{"compound": "SrCaSb", "space_group": "I4/mmm", "method": "vdW-DF-cx", "remark": "doubtful: it includes the strain energy of another functional's geometry", "heat of formation [eV/atom]": -1.05}
{"compound": "Ti2AlO5", "space_group": "Cmcm", "method": "DFT-PBEsol", "D(E) averaged from about 0.4 eV below to about 0.4 eV above EF [states/eV per atom]": 0.428}
{"compound": "Ga4AlBN6", "space_group": "R3", "method": "r2SCAN+rVV10", "electron effective mass m* [m0]": 0.26}
{"compound": "MgSn3PbSe5", "space_group": "Cm", "system": "uniaxial strain ∥ [001]: +1%, transverse dimensions constant", "method": "DFT-HSE06", "computed band gap [eV]": 0.43}
{"compound": "Ga5P4As", "space_group": "R-3m", "method": "MACE-MPA-0 (machine-learned potential)", "B0 [GPa]": 86}
{"compound": "HfPdAg", "space_group": "I4mm", "method": "DFT-r2SCAN", "average volume per atom [Å³/atom]": 17.5}
{"compound": "LiAg2PCl6", "space_group": "R3", "method": "WC", "average volume per atom [Å³/atom]": 29.6}
{"compound": "Ag2SiTe3", "space_group": "Imm2", "system": "+1.5% [100] uniaxial strain", "method": "PET-MAD-S 1.6 (machine-learned potential)", "average volume per atom [Å³/atom]": 30.7}